At the ωB97M-V/SMD//B3LYP-D4 with no outer waters level, the [Co(NH3)6]3+ cation in aqueous media (octahedral, singlet) shows a Wiberg bond order from Co to ammonia of 0.40.